Calculated properties

TaNbP2 (space group C2, No. 5), C2 order / TPSS (remark: doubtful: it includes the strain energy of another functional's geometry) / relative energy vs. the Pc ordering with 38% heteroatomic pairs -0.086 meV/atom